DFT results

When ScAlPAs (space group #9) is calculated with PET-OMat-S (machine-learned potential), the G_Hill is 15.77 GPa, the VRH-averaged elastic modulus E is 43.70 GPa, the Poisson's ratio (Voigt–Reuss–Hill average) is 0.386, the polycrystalline longitudinal elastic wave velocity vl is 5.332 km s⁻¹, the polycrystalline transverse sound velocity is 2.299 km s⁻¹ and the Debye temperature ΘD from the average sound velocity is 265.4 K.
We ran GGA-PBEsol on ordered Rb0.5K0.5NaSe (space group #99) and found that its G_Hill is 11.34 GPa, its VRH-averaged elastic modulus E is 28.93 GPa, its C11 is 40.23 GPa, its C12 is 6.70 GPa and its C13 is 16.30 GPa.
We ran GGA-PBEsol on SnSi3CGe3 (space group #25) and found that its G_Hill is 57.65 GPa, its VRH-averaged elastic modulus E is 141.9 GPa, its Poisson's ratio (Voigt–Reuss–Hill average) is 0.231, its empirically estimated Vickers hardness is 8.705 GPa, its polycrystalline longitudinal elastic wave velocity vl is 5.995 km s⁻¹ and its polycrystalline transverse sound velocity is 3.547 km s⁻¹.
We ran PET-OMat-S (machine-learned potential) on Ga5AlP4Sb2 (space group Pmm2) and found that its G_Hill is 39.47 GPa, its VRH-averaged elastic modulus E is 97.75 GPa, its Poisson's ratio (Voigt–Reuss–Hill average) is 0.238, its empirically estimated Vickers hardness is 5.961 GPa, its polycrystalline longitudinal elastic wave velocity vl is 5.136 km s⁻¹ and its polycrystalline transverse sound velocity is 3.011 km s⁻¹.
When Cs4CuBr3 (space group #65) is calculated with GGA-PBEsol, the G_Hill is 5.11 GPa, the VRH-averaged elastic modulus E is 13.26 GPa, the highest zone-center phonon frequency of the computed cell is 80.07 1/cm, the Poisson's ratio (Voigt–Reuss–Hill average) is 0.296, the polycrystalline longitudinal elastic wave velocity vl is 2.183 km s⁻¹ and the polycrystalline transverse sound velocity is 1.174 km s⁻¹.
When BaSn2Te3 (space group #15) is calculated with PET-OMat-S (machine-learned potential), the G_Hill is 6.94 GPa, the VRH-averaged elastic modulus E is 17.81 GPa, the Poisson's ratio (Voigt–Reuss–Hill average) is 0.283, the polycrystalline longitudinal elastic wave velocity vl is 2.139 km s⁻¹, the polycrystalline transverse sound velocity is 1.176 km s⁻¹ and the Debye temperature ΘD from the average sound velocity is 112.5 K.
We ran GGA-PBEsol on CdTlAsSe (space group #160) and found that its G_Hill is 17.47 GPa, its VRH-averaged elastic modulus E is 46.75 GPa, its C11 is 77.68 GPa, its C12 is 37.80 GPa, its C13 is 30.42 GPa and its C33 is 80.86 GPa.
When ordered Zr0.5Ti1.5Mo3Cr (space group #160) is calculated with MACE-MPA-0 (machine-learned potential), the G_Hill is 65.03 GPa, the VRH-averaged elastic modulus E is 174.1 GPa, the C11 is 303.2 GPa, the C12 is 147.3 GPa, the C13 is 121.2 GPa and the C33 is 247.4 GPa.
We ran GGA-PBEsol on Ga2AlB2N5 (space group #160) and found that its G_Hill is 109.1 GPa, its VRH-averaged elastic modulus E is 283.3 GPa, its C11 is 352.9 GPa, its C12 is 197.2 GPa and its C13 is 104.7 GPa.
We ran PET-OMat-S (machine-learned potential) on MgScCu2 (space group P4/mmm) and found that its G_Hill is 35.19 GPa, its VRH-averaged elastic modulus E is 90.71 GPa, its C11 is 97.56 GPa, its C12 is 60.98 GPa, its C13 is 55.05 GPa and its C33 is 107.0 GPa.
When MgTi2Ir (space group #225) is calculated with PET-OMAD-S (machine-learned potential), the G_Hill is 33.32 GPa, the VRH-averaged elastic modulus E is 93.06 GPa, the C11 is 174.2 GPa, the C12 is 137.3 GPa, the C44 is 49.49 GPa and the Poisson's ratio (Voigt–Reuss–Hill average) is 0.396.
We ran rigid-ion Morse (force field) on Zr3GeO8 (space group #215) and found that its G_Hill is 89.00 GPa, its VRH-averaged elastic modulus E is 239.3 GPa, its C11 is 503.4 GPa, its C12 is 132.9 GPa, its C44 is 51.83 GPa and its Poisson's ratio (Voigt–Reuss–Hill average) is 0.344.
We ran GGA-PBEsol on LaIn2BiS4 (space group #10) and found that its G_Hill is 20.39 GPa, its VRH-averaged elastic modulus E is 52.99 GPa, its highest zone-center phonon frequency of the computed cell is 255.0 1/cm, its Poisson's ratio (Voigt–Reuss–Hill average) is 0.299, its polycrystalline longitudinal elastic wave velocity vl is 3.591 km s⁻¹ and its polycrystalline transverse sound velocity is 1.922 km s⁻¹.
We ran PET-OMat-S (machine-learned potential) on MnRe3Ga4Si4 (space group I4mm) and found that its G_Hill is 127.8 GPa, its VRH-averaged elastic modulus E is 309.7 GPa, its highest zone-center phonon frequency of the computed cell is 427.6 1/cm, its formation energy referenced to the P4/nmm phases of ReGaSi and MnGaSi is 16.02 meV/atom, its Poisson's ratio (Voigt–Reuss–Hill average) is 0.212 and its polycrystalline longitudinal elastic wave velocity vl is 5.859 km s⁻¹.
When BaCaF2Br2 (space group P4mm) is calculated with PET-MAD-S 1.6 (machine-learned potential), the G_Hill is 19.48 GPa, the VRH-averaged elastic modulus E is 49.92 GPa, the C11 is 74.60 GPa, the C12 is 26.38 GPa, the C13 is 30.10 GPa and the C33 is 38.51 GPa.
When Zr2VCN2 (space group #8) is calculated with PET-OMat-S (machine-learned potential), the G_Hill is 96.93 GPa, the VRH-averaged elastic modulus E is 253.4 GPa, the Poisson's ratio (Voigt–Reuss–Hill average) is 0.307, the polycrystalline longitudinal elastic wave velocity vl is 7.295 km s⁻¹, the polycrystalline transverse sound velocity is 3.849 km s⁻¹ and the Debye temperature ΘD from the average sound velocity is 566.5 K.
We ran EAM (force field) on AgCu3Al2 (space group #65) (remark: doubtful: it relaxed to a cell whose proportions differ from the given one's by over 8%) and found that its G_Hill is 32.75 GPa, its VRH-averaged elastic modulus E is 89.74 GPa, its Poisson's ratio (Voigt–Reuss–Hill average) is 0.370, its polycrystalline longitudinal elastic wave velocity vl is 4.888 km s⁻¹, its polycrystalline transverse sound velocity is 2.220 km s⁻¹ and its Debye temperature ΘD from the average sound velocity is 304.3 K.
When Mn3Si (space group Pm-3n) is calculated with HSE06 hybrid DFT (remark: doubtful), the G_Hill is 62.92 GPa, the VRH-averaged elastic modulus E is 143.3 GPa, the C11 is 189.4 GPa, the C12 is 4.37 GPa, the C44 is 48.39 GPa and the Poisson's ratio (Voigt–Reuss–Hill average) is 0.139.
When TaPd2Ni (space group P4/mmm) is calculated with PET-OMat-S (machine-learned potential), the G_Hill is 44.76 GPa, the VRH-averaged elastic modulus E is 125.0 GPa, the C11 is 241.9 GPa, the C12 is 185.4 GPa, the C13 is 174.9 GPa and the C33 is 249.6 GPa.
We ran PET-MAD-S 1.6 (machine-learned potential) on Mg2PtPd (space group #65) and found that its G_Hill is 32.06 GPa, its VRH-averaged elastic modulus E is 87.05 GPa, its Poisson's ratio (Voigt–Reuss–Hill average) is 0.358, its polycrystalline longitudinal elastic wave velocity vl is 3.938 km s⁻¹, its polycrystalline transverse sound velocity is 1.853 km s⁻¹ and its Debye temperature ΘD from the average sound velocity is 248.7 K.
When Ga5P3As2 (space group Cm) is calculated with GFN1-xTB (tight binding), the G_Hill is 35.78 GPa, the VRH-averaged elastic modulus E is 90.47 GPa, the Poisson's ratio (Voigt–Reuss–Hill average) is 0.264, the empirically estimated Vickers hardness is 5.402 GPa, the polycrystalline longitudinal elastic wave velocity vl is 5.117 km s⁻¹ and the polycrystalline transverse sound velocity is 2.896 km s⁻¹.
We ran GGA-PBEsol on TeO2 (space group P212121) and found that its G_Hill is 28.38 GPa, its VRH-averaged elastic modulus E is 61.85 GPa, its Poisson's ratio (Voigt–Reuss–Hill average) is 0.090, its polycrystalline longitudinal elastic wave velocity vl is 3.263 km s⁻¹ and its polycrystalline transverse sound velocity is 2.190 km s⁻¹. In the lab, TeO2 (amorphous) shows a Young's modulus of 50.7 GPa (298 K, ultrasonic) and a Poisson's ratio of 0.233 (298 K, ultrasonic). In the lab, TeO2 (paratellurite, P41212) shows a transverse speed of sound of 616 m/s (single crystal, slow shear mode, minimum over propagation directions). In the lab, TeO2 (tetragonal, P41212) shows a shear modulus of 18.99 GPa (298 K, Hill average from single-crystal constants, ultrasonic pulse) and a longitudinal speed of sound of 3.472 km/s (293 K, Hill average from single-crystal constants, ultrasonic pulse).
When PbTaNbO6 (space group #8) is calculated with SevenNet-l3i5 (machine-learned potential), the G_Hill is 40.67 GPa, the VRH-averaged elastic modulus E is 105.5 GPa, the highest zone-center phonon frequency of the computed cell is 814.8 1/cm, the formation energy referenced to the C2/m phases of PbNb2O6 and PbTa2O6 is -1.056 meV/atom, the Poisson's ratio (Voigt–Reuss–Hill average) is 0.297 and the polycrystalline longitudinal elastic wave velocity vl is 4.516 km s⁻¹.
When Ti3Mo2Rh (space group #123) is calculated with PET-OMAD-S (machine-learned potential), the G_Hill is 41.30 GPa, the VRH-averaged elastic modulus E is 114.8 GPa, the C11 is 238.2 GPa, the C12 is 154.5 GPa, the C13 is 126.8 GPa and the C33 is 268.7 GPa.
We ran GFN1-xTB (tight binding) on ordered Al0.8Ga0.2P0.2As0.8 (space group #160) and found that its G_Hill is 30.01 GPa, its VRH-averaged elastic modulus E is 78.16 GPa, its C11 is 113.4 GPa, its C12 is 45.71 GPa, its C13 is 38.43 GPa and its C33 is 120.5 GPa.
We ran GGA-PBEsol on Ga7NP3As3 (space group #160) and found that its G_Hill is 42.23 GPa, its VRH-averaged elastic modulus E is 108.0 GPa, its C11 is 136.9 GPa, its C12 is 61.88 GPa, its C13 is 41.75 GPa and its C33 is 170.7 GPa.
When LaY3Ag4Te8 (space group #1) is calculated with MACE-MPA-0+D3(BJ) (machine-learned potential), the G_Hill is 21.70 GPa, the VRH-averaged elastic modulus E is 55.90 GPa, the highest zone-center phonon frequency of the computed cell is 179.6 1/cm, the formation energy referenced to the P212121 phases of YAgTe2 and LaAgTe2 is 3.193 meV/atom, the Poisson's ratio (Voigt–Reuss–Hill average) is 0.288 and the polycrystalline longitudinal elastic wave velocity vl is 3.317 km s⁻¹.
We ran SevenNet-0 (machine-learned potential) on Ag3TeF (space group #146) and found that its G_Hill is 3.50 GPa, its VRH-averaged elastic modulus E is 9.88 GPa, its C11 is 48.38 GPa, its C12 is 41.78 GPa, its C13 is 17.29 GPa and its C33 is 10.10 GPa.
When W2RuAl (space group #139) is calculated with SevenNet-l3i5 (machine-learned potential) (remark: doubtful: the cell is unstable against strain in DFT), the G_Hill is 42.55 GPa, the VRH-averaged elastic modulus E is 121.0 GPa, the C11 is 298.9 GPa, the C12 is 295.1 GPa, the C13 is 198.7 GPa and the C33 is 338.6 GPa.
We ran MACE-MPA-0 (machine-learned potential) on YSc2InN4 (space group I-4m2) and found that its G_Hill is 123.7 GPa, its VRH-averaged elastic modulus E is 302.5 GPa, its C11 is 342.8 GPa, its C12 is 100.5 GPa, its C13 is 111.9 GPa and its C33 is 305.5 GPa.
We ran PET-OMat-S (machine-learned potential) on Lu4SnC2As (space group #187) and found that its G_Hill is 52.07 GPa, its VRH-averaged elastic modulus E is 130.3 GPa, its C11 is 156.6 GPa, its C12 is 57.52 GPa, its C13 is 46.63 GPa and its C33 is 172.2 GPa.
When Na4H2O2BrCl (space group #6) is calculated with GGA-PBEsol, the G_Hill is 10.48 GPa, the VRH-averaged elastic modulus E is 27.80 GPa, the highest zone-center phonon frequency of the computed cell is 3623 1/cm, the formation energy referenced to the P21/m phases of Na2HOCl and Na2HOBr is 2.735 meV/atom, the Poisson's ratio (Voigt–Reuss–Hill average) is 0.326 and the polycrystalline longitudinal elastic wave velocity vl is 4.003 km s⁻¹.